DFT results

(010) LuRuB$_{4}$ surface in Pbam, 5.7 Å thick film / GGA-PBE / E$_{surf}$ 2.93 J/m2
HfTiSi2 in P21/m, As substituting for Si (next to 4 Hf, 2 Si and 3 Ti), 1 in 16 / r²SCAN (remark: doubtful: the average over energy may be far from the value at the Fermi level itself, and can even change the other way) / N(E) within ~0.4 eV of E$_{F}$ 0.343 states/eV per atom
ZrNbCN in P4/mmm, (110) surface, 6.9 Å film / GGA-PBE / workfunction 2.94 eV
Mg$_{2}$ZnCd$_{3}$O$_{6}$ in Cm / MACE-MPA-0 (machine-learned potential) / compression modulus 98 GPa